r2SCAN+rVV10 run on hydroxylated monoclinic HfO2(-111), with 2.3 terminal OH and 2.3 bridging OH per nm², band of the bend of OH bonded to two Hf (the lower in wavenumber of 2 such; 2 modes per cell) at the reacting site after the step O-H* + MoF6 → O-MoF5* + HF, 1.3 nm² cell (remark: such values missed their lab check in r2SCAN+rVV10; other bonds also changed, which the equation doesn't show; the product may have lower forms) finished: lowest harmonic normal-mode frequency within the band = 836 1/cm, ω_harm (highest mode of the band) = 860 1/cm, band position in the harmonic approximation with the electric vector perpendicular to the surface = 854 1/cm, harmonic IR band position for light polarized parallel to the surface = 847 1/cm
r2SCAN+rVV10 run on hydroxylated α-quartz SiO2(0001) with 9.7 geminal Si–OH per nm², band of the O-H stretch of hydrogen-bonded OH bonded to Si (3 modes per cell) at the reacting site after the step O-H* + HfCl4 → O-HfCl3* + HCl, cell area 1.4 nm² (remark: such values missed their lab check in r2SCAN+rVV10; the product may have lower forms) finished: lowest harmonic normal-mode frequency within the band = 3345 1/cm, ω_harm (highest mode of the band) = 3365 1/cm